Relaxed structures from a DFT study of an O vacancy near the interface of SiO2 on Si(001) (model 3)

They can include metastable forms and reference structures, such as a clean host or a free molecule. Learned potentials proposed many of the starting structures, and made any amorphous part.

A reaction's end (H9NO68Si133), relaxed in r2SCAN:
211
Lattice="10.8886 0 0 0 10.8886 0 0.5359 0.1607 30.0152" pbc="T T T"
O 2.813 8.196 0.144
O 8.317 2.714 0.234
Si 4.407 4.107 0.645
Si 1.661 7.104 0.599
Si 3.933 9.318 0.617
Si 1.294 1.281 0.712
Si 9.14 9.106 0.731
Si 7.25 1.574 0.774
Si 9.44 3.775 0.821
Si 7.452 7.382 0.75
Si 2.815 5.411 1.841
Si 5.575 8.209 1.929
Si 2.836 0.036 1.966
Si 8.324 5.523 1.95
Si 0.088 8.21 1.956
Si 5.678 2.773 2.065
Si 8.296 10.846 2.087
Si 10.925 2.608 2.166
Si 4.224 1.388 3.326
Si 1.478 4.085 3.306
Si 4.215 6.765 3.251
Si 1.45 9.571 3.335
Si 6.984 4.174 3.393
Si 9.707 6.795 3.363
Si 6.832 9.568 3.396
Si 9.62 1.267 3.513
Si 2.841 8.153 4.623
Si 2.841 2.739 4.679
Si 0.15 5.431 4.721
Si 5.547 5.471 4.712
Si 8.267 8.168 4.677
Si 5.522 0.039 4.757
Si 8.282 2.74 4.75
Si 0.133 10.845 4.806
Si 1.504 6.815 6.049
Si 1.487 1.378 6.078
Si 6.898 1.397 6.098
Si 4.189 4.096 6.059
Si 9.667 4.078 6.087
Si 6.914 6.827 6.071
Si 4.158 9.518 6.051
Si 9.612 9.497 6.097
Si 5.533 2.746 7.437
Si 11.007 2.715 7.45
Si 8.277 5.441 7.414
Si 2.84 5.456 7.431
Si 10.997 8.142 7.418
Si 5.538 8.185 7.424
Si 2.817 10.883 7.426
Si 8.263 10.899 7.437
Si 4.176 1.367 8.771
Si 9.623 1.364 8.811
Si 1.479 4.081 8.789
Si 6.905 4.1 8.787
Si 4.192 6.82 8.804
Si 9.644 6.786 8.778
Si 1.443 9.525 8.781
Si 6.885 9.551 8.795
Si 2.843 2.725 10.146
Si 10.994 5.421 10.139
Si 8.261 8.152 10.101
Si 5.511 10.919 10.148
Si 8.237 2.728 10.157
Si 5.567 5.464 10.161
Si 2.806 8.181 10.15
Si 10.979 10.872 10.157
Si 1.479 1.352 11.484
Si 6.845 1.386 11.529
Si 4.214 4.088 11.509
Si 9.601 4.1 11.499
Si 1.47 6.773 11.497
Si 6.928 6.833 11.523
Si 9.588 9.491 11.481
Si 4.15 9.567 11.513
Si 10.967 2.699 12.776
Si 10.92 8.078 12.816
Si 5.549 8.224 12.833
Si 8.167 10.821 12.806
Si 2.883 5.456 12.864
Si 8.275 5.471 12.911
Si 2.796 10.904 12.917
Si 5.528 2.769 12.952
Si 9.561 1.3 14.033
Si 1.428 4.082 14.098
Si 1.387 9.417 14.12
Si 4.28 6.861 14.221
Si 4.153 1.395 14.315
Si 6.925 4.157 14.319
Si 9.603 6.821 14.337
Si 6.831 9.546 14.299
Si 10.812 10.724 15.37
Si 8.351 2.685 15.47
Si 2.878 2.958 15.529
Si 2.817 8.177 15.497
Si 11.063 5.411 15.552
Si 5.535 0.085 15.709
Si 5.742 5.695 15.719
Si 8.198 8.201 15.702
O 1.022 0.812 16.093
Si 10.086 3.64 16.708
Si 4.049 4.513 16.674
Si 1.78 6.568 16.846
Si 7.22 1.284 16.947
Si 4.002 9.621 16.892
Si 9.317 9.819 16.946
O 2.262 2.636 17.082
Si 0.776 1.99 17.178
Si 6.933 7.051 17.346
O 2.957 5.556 17.39
O 8.281 0.116 17.476
H 4.502 3.482 17.611
H 3.077 10.496 17.667
O 6.71 2.305 18.127
H 9.718 4.037 18.072
O 1.098 7.308 18.129
O 9.973 9.079 18.267
Si 5.376 8.531 18.407
O 0.338 1.23 18.541
H 5.369 5.52 18.753
Si 10.676 7.771 18.942
O 9.661 6.506 18.985
O 7.976 4.371 19.213
Si 6.598 3.494 19.254
Si 8.139 6.003 19.264
O 5.958 9.823 19.267
N 5.42 4.717 19.355
O 4.699 7.557 19.552
H 4.486 4.467 19.651
Si 11.053 1.24 20.142
O 11.154 8.179 20.43
O 9.475 1.218 20.564
O 0.918 2.567 20.637
O 6.249 2.663 20.591
O 7.853 6.407 20.826
Si 5.743 10.323 20.802
O 0.838 10.781 20.757
O 4.696 0.648 21.018
O 3.544 2.983 20.953
Si 4.614 7.617 21.175
O 7.175 10.821 21.321
Si 4.909 2.211 21.373
O 1.777 4.91 21.381
Si 11.065 9.455 21.418
Si 2.039 3.3 21.526
Si 8.703 0.27 21.646
O 3.086 7.274 21.57
O 5.108 9.089 21.638
O 9.498 9.752 21.707
O 5.543 6.561 21.95
Si 7.06 6.098 22.213
Si 2.397 6.042 22.357
O 7.072 4.531 22.667
O 0.906 9.127 22.815
O 5.253 2.525 22.925
O 1.832 2.721 23.017
O 8.755 1.005 23.075
O 3.538 5.242 23.175
O 1.329 6.614 23.418
O 7.663 6.979 23.433
Si 6.288 3.525 23.683
H 2.256 3.139 23.774
Si 0.695 8.002 23.958
O 10.027 7.736 24.206
Si 8.132 1.212 24.541
O 7.288 2.595 24.545
O 5.445 4.439 24.722
Si 3.989 5.128 24.709
Si 8.603 7.228 24.724
O 7.213 10.808 24.933
O 2.84 4.171 25.346
O 1.366 8.493 25.329
O 4.049 6.588 25.378
O 8.756 5.82 25.529
O 9.373 1.39 25.558
O 8.017 8.386 25.705
O 5.485 8.82 25.739
H 2.775 10.553 25.767
Si 6.923 9.56 25.939
O 0.786 2.691 26.141
Si 2.14 9.404 26.421
Si 4.572 7.677 26.457
Si 2.061 3.558 26.622
Si 10.196 2.232 26.657
O 9.384 3.604 26.982
Si 8.982 5.179 26.998
O 3.286 8.44 27.082
O 3.109 2.595 27.382
O 5.266 4.157 27.438
O 6.955 10.189 27.438
O 1.095 9.953 27.532
O 1.636 4.788 27.57
O 5.421 6.84 27.566
O 5.385 1.446 27.733
O 10.182 6.026 27.714
O 7.604 5.331 27.824
O 10.406 1.216 27.908
Si 4.57 2.808 28.033
Si 6.026 5.436 28.115
Si 6.157 0.232 28.494
Si 0.588 5.522 28.555
Si 11.049 10.764 28.574
O 9.923 9.753 29.172
O 1.385 6.725 29.281
H 7.699 7.307 29.332
O 5.096 10.19 29.291
O 7.207 0.931 29.492
O 4.434 3.089 29.623
O 10.933 4.434 29.611
H 2.338 2.396 29.74
O 5.78 5.343 29.721
O 1.001 0.302 29.883

A reaction's end (H9NO68Si133), relaxed in r2SCAN:
211
Lattice="10.8886 0 0 0 10.8886 0 0.5359 0.1607 30.0152" pbc="T T T"
O 2.817 8.2 0.145
O 8.324 2.713 0.236
Si 4.418 4.117 0.621
Si 1.662 7.108 0.599
Si 3.937 9.321 0.621
Si 1.298 1.301 0.713
Si 9.151 9.112 0.735
Si 7.254 1.571 0.767
Si 9.438 3.784 0.821
Si 7.461 7.388 0.759
Si 2.827 5.415 1.835
Si 5.583 8.215 1.936
Si 2.836 0.041 1.968
Si 8.33 5.528 1.963
Si 0.098 8.215 1.965
Si 5.684 2.781 2.054
Si 8.304 10.852 2.091
Si 0.045 2.625 2.169
Si 4.233 1.394 3.326
Si 1.495 4.093 3.314
Si 4.226 6.765 3.255
Si 1.461 9.574 3.346
Si 6.99 4.172 3.398
Si 9.72 6.798 3.374
Si 6.845 9.572 3.404
Si 9.633 1.273 3.514
Si 2.856 8.154 4.632
Si 2.858 2.745 4.691
Si 0.168 5.437 4.733
Si 5.56 5.473 4.721
Si 8.282 8.174 4.69
Si 5.536 0.046 4.763
Si 8.295 2.741 4.758
Si 0.146 10.853 4.815
Si 1.502 1.383 6.09
Si 6.918 1.396 6.111
Si 4.212 4.098 6.08
Si 9.683 4.079 6.095
Si 1.524 6.817 6.067
Si 6.93 6.829 6.081
Si 4.176 9.519 6.058
Si 9.631 9.501 6.113
Si 8.297 5.444 7.423
Si 11.02 8.146 7.437
Si 5.557 8.188 7.439
Si 2.836 10.885 7.433
Si 0.135 2.719 7.467
Si 5.563 2.747 7.46
Si 2.863 5.459 7.455
Si 8.284 10.902 7.458
Si 4.198 1.362 8.781
Si 9.647 1.366 8.839
Si 1.5 4.08 8.812
Si 6.944 4.1 8.813
Si 4.22 6.824 8.831
Si 9.666 6.781 8.791
Si 1.469 9.531 8.797
Si 6.906 9.551 8.815
Si 8.283 8.145 10.115
Si 2.861 2.707 10.161
Si 8.283 2.741 10.203
Si 11.02 5.426 10.164
Si 5.594 5.452 10.182
Si 2.835 8.198 10.175
Si 5.536 10.926 10.168
Si 11.009 10.874 10.183
Si 1.516 1.337 11.53
Si 4.225 4.071 11.52
Si 1.488 6.794 11.511
Si 6.966 6.812 11.541
Si 9.61 9.489 11.491
Si 4.181 9.582 11.549
Si 6.856 1.411 11.55
Si 9.677 4.09 11.566
Si 10.948 8.097 12.845
Si 5.572 8.2 12.831
Si 8.197 10.844 12.79
Si 11.07 2.702 12.871
Si 2.897 5.454 12.852
Si 8.326 5.462 12.946
Si 5.524 2.775 12.998
Si 2.836 10.912 12.988
Si 9.604 1.283 14.047
Si 1.567 4.093 14.216
Si 4.293 6.815 14.197
Si 1.427 9.402 14.181
Si 6.869 9.539 14.245
Si 6.941 4.161 14.335
Si 4.161 1.425 14.428
Si 9.676 6.802 14.368
Si 10.878 10.752 15.42
Si 8.326 2.636 15.457
Si 2.807 8.039 15.505
Si 11.102 5.367 15.64
Si 8.259 8.243 15.632
Si 5.751 5.724 15.708
Si 5.541 10.878 15.689
Si 3.036 3.073 15.791
O 1.02 0.945 16.11
Si 9.954 3.662 16.759
Si 3.938 9.534 16.84
Si 7.221 1.181 16.917
Si 9.373 9.795 16.937
Si 1.853 6.453 16.977
Si 4.353 4.532 17.075
Si 0.683 2.079 17.22
O 2.125 2.825 17.191
Si 6.883 7.215 17.224
H 2.86 10.36 17.442
H 3.84 1.43 17.477
O 8.312 10.952 17.475
O 3.106 5.558 17.579
O 6.694 2.155 18.12
H 9.479 4.035 18.104
O 1.063 7.162 18.218
O 9.979 8.986 18.237
Si 5.326 8.563 18.4
N 4.075 1.531 18.453
O 11.184 1.269 18.571
H 4.682 0.756 18.676
Si 5.98 3.533 18.669
O 7.266 4.587 18.831
H 3.205 1.383 18.95
O 9.502 6.418 18.897
Si 10.585 7.639 18.935
Si 7.892 6.076 19.08
O 5.877 9.865 19.28
O 4.776 7.502 19.54
Si 10.85 1.19 20.145
O 5.508 3.314 20.208
O 11.01 8.069 20.439
O 9.259 1.048 20.473
O 7.699 6.393 20.683
O 0.678 10.724 20.703
O 0.517 2.55 20.791
Si 5.625 10.358 20.818
O 4.74 0.804 20.919
O 3.096 2.794 21.148
Si 4.53 7.623 21.144
Si 4.648 2.395 21.218
O 1.534 4.905 21.435
Si 10.956 9.379 21.385
O 3.009 7.18 21.453
O 7.049 10.697 21.458
O 4.83 9.163 21.572
Si 8.593 0.155 21.662
Si 1.648 3.287 21.668
O 9.395 9.644 21.73
O 5.508 6.664 21.993
Si 7.032 6.149 22.143
Si 2.308 6.012 22.326
O 7.069 4.589 22.6
O 5.263 2.636 22.695
O 0.872 9.114 22.753
O 8.75 0.952 23.049
O 3.467 5.194 23.105
O 1.349 2.859 23.193
O 7.73 7.008 23.33
O 1.358 6.652 23.459
Si 6.262 3.558 23.564
H 1.871 3.245 23.904
Si 0.7 8.043 23.95
O 10.044 7.76 24.237
O 7.233 2.589 24.416
Si 8.101 1.224 24.496
O 5.398 4.42 24.634
Si 3.947 5.12 24.637
Si 8.6 7.242 24.675
O 7.181 10.833 24.929
O 2.804 4.195 25.334
O 4.044 6.589 25.294
O 1.38 8.612 25.281
O 9.334 1.448 25.516
O 8.73 5.836 25.492
O 7.977 8.391 25.643
O 5.453 8.831 25.708
H 2.841 10.602 25.845
Si 6.894 9.567 25.912
O 0.779 2.704 26.163
Si 4.551 7.663 26.401
Si 2.159 9.442 26.429
Si 10.172 2.249 26.634
Si 2.061 3.571 26.626
O 9.368 3.625 26.962
Si 8.981 5.205 26.965
O 3.265 8.406 27.051
O 3.127 2.606 27.358
O 5.306 4.139 27.404
O 6.943 10.169 27.423
O 5.403 6.822 27.505
O 1.106 9.969 27.542
O 1.653 4.793 27.592
O 5.392 1.435 27.722
O 10.199 6.04 27.667
O 7.614 5.371 27.807
O 10.363 1.204 27.867
Si 4.59 2.807 28.01
Si 6.031 5.44 28.079
Si 6.164 0.222 28.486
Si 0.584 5.537 28.546
Si 11.037 10.782 28.563
O 9.931 9.759 29.177
O 1.373 6.739 29.286
H 7.71 7.307 29.341
O 5.103 10.19 29.295
O 7.219 0.924 29.481
O 4.452 3.097 29.598
O 10.904 4.457 29.597
O 5.773 5.358 29.686
H 2.369 2.418 29.757
O 0.98 0.357 29.866

A reaction's end (H9NO68Si133), relaxed in r2SCAN:
211
Lattice="10.8886 0 0 0 10.8886 0 0.5359 0.1607 30.0152" pbc="T T T"
O 2.812 8.195 0.142
O 8.316 2.71 0.235
Si 4.401 4.112 0.636
Si 1.656 7.106 0.598
Si 3.934 9.317 0.616
Si 1.29 1.284 0.71
Si 9.137 9.104 0.739
Si 7.247 1.568 0.768
Si 9.431 3.779 0.822
Si 7.451 7.381 0.761
Si 2.816 5.415 1.842
Si 5.576 8.211 1.935
Si 2.835 0.037 1.963
Si 8.322 5.521 1.96
Si 0.09 8.211 1.961
Si 5.676 2.773 2.054
Si 8.296 10.848 2.091
Si 0.042 2.619 2.163
Si 4.228 1.387 3.325
Si 1.486 4.088 3.312
Si 4.219 6.765 3.257
Si 1.457 9.57 3.338
Si 6.984 4.166 3.394
Si 9.713 6.792 3.369
Si 6.838 9.567 3.403
Si 9.629 1.269 3.511
Si 2.849 8.154 4.63
Si 2.853 2.74 4.684
Si 0.159 5.433 4.728
Si 5.555 5.468 4.716
Si 8.277 8.167 4.683
Si 5.53 0.041 4.761
Si 8.29 2.738 4.754
Si 0.144 10.847 4.808
Si 1.501 1.377 6.083
Si 6.912 1.393 6.106
Si 4.206 4.093 6.07
Si 9.678 4.077 6.093
Si 1.514 6.815 6.059
Si 6.926 6.824 6.074
Si 4.17 9.518 6.058
Si 9.628 9.494 6.103
Si 8.291 5.441 7.421
Si 2.856 5.456 7.438
Si 11.013 8.143 7.433
Si 5.554 8.184 7.429
Si 2.834 10.885 7.435
Si 8.282 10.895 7.444
Si 0.136 2.715 7.456
Si 5.555 2.744 7.452
Si 4.196 1.365 8.786
Si 9.647 1.359 8.818
Si 1.503 4.077 8.798
Si 6.933 4.097 8.804
Si 4.208 6.822 8.812
Si 9.66 6.78 8.79
Si 1.465 9.527 8.794
Si 6.907 9.545 8.8
Si 11.021 5.417 10.147
Si 8.277 8.146 10.114
Si 2.864 2.722 10.165
Si 8.279 2.728 10.175
Si 5.577 5.456 10.163
Si 2.833 8.189 10.166
Si 5.54 10.915 10.155
Si 11.008 10.879 10.173
Si 1.512 1.349 11.519
Si 6.869 1.395 11.532
Si 4.232 4.088 11.531
Si 9.668 4.074 11.529
Si 1.492 6.774 11.501
Si 6.937 6.813 11.524
Si 9.614 9.493 11.482
Si 4.184 9.575 11.533
Si 10.951 8.085 12.815
Si 5.559 8.2 12.845
Si 8.202 10.839 12.797
Si 11.05 2.706 12.859
Si 8.297 5.437 12.882
Si 2.891 5.455 12.881
Si 5.549 2.76 12.969
Si 2.858 10.931 12.953
Si 9.605 1.283 14.06
Si 1.45 9.414 14.111
Si 1.537 4.078 14.218
Si 4.277 6.838 14.242
Si 6.965 4.133 14.316
Si 9.611 6.79 14.279
Si 6.866 9.543 14.255
Si 4.161 1.471 14.398
Si 10.913 10.725 15.372
Si 8.379 2.656 15.507
Si 11.028 5.406 15.543
Si 2.806 8.148 15.534
Si 8.246 8.19 15.612
Si 5.781 5.686 15.681
Si 5.551 10.934 15.677
Si 3.09 3.152 15.759
O 1.078 0.874 16.079
Si 10.099 3.64 16.756
Si 7.318 1.105 16.907
Si 1.685 6.56 16.868
Si 3.981 9.64 16.889
Si 9.436 9.704 16.868
Si 0.839 2.02 17.194
O 2.345 2.634 17.216
Si 4.275 4.806 17.16
Si 6.878 7.162 17.231
O 2.786 5.503 17.42
O 8.38 10.851 17.38
H 3.062 10.571 17.607
H 4.585 2.404 17.779
H 9.686 4.002 18.128
N 4.784 3.305 18.218
O 1.005 7.216 18.196
O 6.97 1.877 18.32
H 4.888 5.575 18.33
O 9.941 8.978 18.251
Si 5.366 8.581 18.397
O 0.336 1.236 18.527
O 7.435 4.462 18.796
O 9.503 6.407 18.947
Si 6.424 3.229 18.977
H 4.084 3.371 18.966
Si 10.555 7.654 18.96
Si 7.912 6.026 19.084
O 5.989 9.866 19.252
O 4.739 7.623 19.581
Si 11 1.225 20.119
O 9.421 1.233 20.542
O 6.038 3.051 20.52
O 10.978 8.086 20.465
O 0.84 2.555 20.659
O 7.666 6.242 20.692
Si 5.702 10.421 20.75
O 0.737 10.726 20.696
O 4.695 0.804 20.824
O 3.422 3.058 20.94
Si 4.583 7.719 21.187
Si 4.819 2.337 21.324
O 7.094 10.958 21.343
O 1.667 4.96 21.407
Si 10.945 9.419 21.382
Si 1.92 3.348 21.543
O 3.058 7.313 21.549
Si 8.649 0.307 21.64
O 5.002 9.234 21.612
O 9.383 9.756 21.675
O 5.526 6.699 22.005
Si 7.015 6.105 22.174
Si 2.364 6.087 22.345
O 6.984 4.562 22.69
O 0.816 9.147 22.774
O 5.215 2.532 22.872
O 1.75 2.767 23.034
O 8.754 1.023 23.076
O 3.511 5.265 23.141
O 7.77 6.971 23.318
O 1.34 6.672 23.442
Si 6.225 3.525 23.683
H 2.125 3.223 23.796
Si 0.689 8.059 23.96
O 10.043 7.763 24.286
Si 8.101 1.217 24.533
O 7.23 2.585 24.522
O 5.356 4.399 24.728
Si 3.927 5.14 24.688
Si 8.598 7.222 24.689
O 7.187 10.805 24.909
O 2.751 4.207 25.314
O 1.404 8.617 25.277
O 4.02 6.594 25.363
O 8.722 5.814 25.5
O 9.329 1.408 25.564
O 7.943 8.362 25.645
O 5.432 8.837 25.731
Si 6.883 9.558 25.915
H 2.835 10.617 25.869
O 0.759 2.69 26.157
Si 2.152 9.454 26.442
Si 4.538 7.679 26.452
Si 2.036 3.566 26.617
Si 10.162 2.238 26.665
O 9.356 3.615 26.979
Si 8.969 5.195 26.98
O 3.252 8.429 27.091
O 3.121 2.614 27.336
O 5.286 4.156 27.43
O 6.94 10.186 27.413
O 1.077 9.972 27.537
O 1.632 4.785 27.585
O 5.399 6.841 27.55
O 5.378 1.445 27.734
O 10.185 6.036 27.675
O 7.601 5.369 27.817
O 10.367 1.216 27.912
Si 4.571 2.816 28.019
Si 6.022 5.448 28.108
Si 6.155 0.227 28.486
Si 0.574 5.534 28.549
Si 11.023 10.771 28.582
O 9.909 9.748 29.177
O 1.371 6.733 29.281
H 7.701 7.308 29.341
O 5.099 10.181 29.286
O 7.213 0.923 29.48
O 4.415 3.106 29.605
O 10.899 4.452 29.599
H 2.336 2.381 29.72
O 5.773 5.352 29.713
O 0.972 0.315 29.891

A reaction's end (H9NO68Si133), relaxed in r2SCAN:
211
Lattice="10.8886 0 0 0 10.8886 0 0.5359 0.1607 30.0152" pbc="T T T"
O 2.849 8.203 0.127
O 8.353 2.714 0.218
Si 4.423 4.114 0.581
Si 1.695 7.107 0.573
Si 3.97 9.325 0.597
Si 1.332 1.297 0.676
Si 7.277 1.575 0.742
Si 7.492 7.397 0.734
Si 9.185 9.124 0.701
Si 9.463 3.787 0.807
Si 2.851 5.415 1.819
Si 2.867 0.047 1.945
Si 8.354 5.534 1.943
Si 0.126 8.219 1.937
Si 5.614 8.219 1.916
Si 5.701 2.787 2.02
Si 0.072 2.616 2.143
Si 8.331 10.857 2.067
Si 4.253 6.771 3.237
Si 4.261 1.401 3.307
Si 1.517 4.09 3.293
Si 1.488 9.58 3.322
Si 7.008 4.179 3.372
Si 9.746 6.806 3.353
Si 6.874 9.576 3.386
Si 9.657 1.277 3.497
Si 2.883 8.164 4.614
Si 5.565 0.053 4.745
Si 2.886 2.75 4.675
Si 8.318 2.752 4.738
Si 0.193 5.443 4.713
Si 5.586 5.481 4.706
Si 8.31 8.181 4.674
Si 0.174 10.859 4.798
Si 1.549 6.825 6.049
Si 4.204 9.53 6.046
Si 1.531 1.389 6.078
Si 6.944 1.406 6.096
Si 4.238 4.107 6.065
Si 9.708 4.09 6.082
Si 6.957 6.837 6.068
Si 9.658 9.509 6.099
Si 5.591 2.76 7.447
Si 2.889 5.47 7.44
Si 8.325 5.456 7.416
Si 0.158 8.155 7.423
Si 5.585 8.199 7.428
Si 2.867 10.897 7.429
Si 8.312 10.914 7.445
Si 0.165 2.731 7.456
Si 4.226 1.385 8.779
Si 9.677 1.377 8.826
Si 1.53 4.096 8.805
Si 6.973 4.109 8.805
Si 4.244 6.834 8.82
Si 9.692 6.798 8.787
Si 1.496 9.537 8.789
Si 6.934 9.565 8.805
Si 8.312 8.167 10.116
Si 5.568 0.056 10.16
Si 2.893 2.735 10.168
Si 8.319 2.753 10.195
Si 11.049 5.443 10.159
Si 5.621 5.464 10.172
Si 2.858 8.2 10.172
Si 11.039 10.886 10.173
Si 1.537 1.358 11.521
Si 6.903 1.418 11.547
Si 4.264 4.099 11.536
Si 1.512 6.798 11.527
Si 6.988 6.826 11.53
Si 9.645 9.509 11.497
Si 4.202 9.601 11.527
Si 9.709 4.106 11.56
Si 5.593 8.227 12.807
Si 8.244 10.867 12.812
Si 11.096 2.718 12.876
Si 2.923 5.468 12.886
Si 8.353 5.478 12.934
Si 10.975 8.114 12.859
Si 5.58 2.786 12.993
Si 2.857 10.93 12.969
Si 9.632 1.328 14.089
Si 1.612 4.062 14.245
Si 4.295 6.897 14.202
Si 1.435 9.454 14.186
Si 6.894 9.544 14.232
Si 6.994 4.176 14.343
Si 4.22 1.413 14.395
Si 9.683 6.817 14.371
Si 8.381 2.681 15.534
Si 2.844 8.168 15.547
Si 10.879 10.775 15.456
Si 11.131 5.375 15.607
Si 5.771 5.765 15.646
Si 8.234 8.236 15.649
Si 5.583 10.884 15.675
Si 3.113 2.995 15.798
O 1.036 0.859 16.263
Si 10.092 3.655 16.805
Si 7.204 1.198 16.924
Si 1.866 6.504 16.894
Si 3.992 9.651 16.929
Si 9.34 9.805 16.93
Si 4.366 4.565 16.963
Si 6.835 7.203 17.23
Si 0.833 2.065 17.322
O 2.347 2.665 17.264
O 3.108 5.576 17.504
O 8.309 10.981 17.49
H 3.054 10.614 17.568
O 6.506 2.123 18.098
H 9.631 4.03 18.156
O 1.066 7.144 18.18
O 9.979 8.983 18.211
Si 5.312 8.545 18.468
Si 5.963 3.602 18.567
O 0.426 1.461 18.752
O 7.301 4.542 18.791
O 9.499 6.382 18.784
Si 10.562 7.616 18.87
Si 7.895 6.059 19.034
O 6.038 9.789 19.28
O 4.668 7.578 19.649
H 2.667 6.239 19.773
O 5.222 3.451 19.998
H 1.343 5.309 20.077
H 2.821 4.657 20.222
Si 10.876 1.137 20.261
O 9.258 1.037 20.435
N 2.29 5.517 20.379
O 10.957 7.936 20.406
O 4.72 0.902 20.514
O 7.733 6.378 20.627
O 0.604 10.566 20.619
Si 5.63 10.475 20.702
Si 4.595 2.412 21.079
O 0.493 2.307 21.221
O 3.041 2.786 21.209
Si 4.534 7.796 21.295
Si 10.828 9.268 21.327
O 6.979 10.93 21.44
O 9.236 9.547 21.525
Si 8.564 0.132 21.596
O 4.815 9.376 21.56
O 3.088 7.359 21.787
Si 1.689 2.929 22.122
Si 7.108 6.22 22.126
O 5.668 6.93 22.053
O 1.34 4.477 22.344
Si 2.321 5.89 22.291
O 5.393 2.567 22.469
O 7.023 4.647 22.523
O 0.667 9.07 22.729
O 8.89 0.781 23.034
O 3.656 5.206 22.972
O 7.963 6.976 23.278
O 1.936 2.039 23.444
Si 6.296 3.508 23.429
O 1.404 6.646 23.428
Si 0.766 8.015 23.946
H 1.394 2.191 24.226
O 7.337 2.546 24.208
Si 8.178 1.183 24.421
Si 4.032 5.093 24.527
O 10.18 7.697 24.487
O 5.402 4.231 24.565
Si 8.685 7.21 24.712
O 7.234 10.837 24.915
O 1.566 8.722 25.142
O 4.255 6.553 25.189
O 2.829 4.325 25.288
O 9.391 1.473 25.455
O 8.694 5.793 25.522
O 7.989 8.372 25.614
O 5.483 8.86 25.691
Si 6.932 9.569 25.89
O 0.832 2.719 26.026
H 3.011 10.61 25.994
Si 4.637 7.623 26.336
Si 2.272 9.416 26.411
Si 2.11 3.614 26.524
Si 10.244 2.245 26.579
O 9.452 3.607 26.969
Si 9.017 5.177 26.983
O 3.313 8.292 26.998
O 3.17 2.634 27.255
O 5.366 4.138 27.37
O 6.985 10.176 27.403
O 5.508 6.816 27.457
O 1.161 9.88 27.511
O 1.648 4.754 27.563
O 5.41 1.433 27.696
O 10.227 6.042 27.661
O 10.486 1.18 27.783
O 7.677 5.307 27.871
Si 4.615 2.816 27.951
Si 6.083 5.429 28.063
Si 6.192 0.226 28.456
Si 0.616 5.529 28.525
Si 11.117 10.748 28.508
O 9.976 9.774 29.145
O 1.424 6.724 29.258
H 7.73 7.314 29.319
O 5.135 10.19 29.271
O 7.243 0.932 29.457
O 4.453 3.112 29.542
O 10.937 4.468 29.598
H 2.389 2.431 29.728
O 5.772 5.37 29.664
O 1.059 0.334 29.81
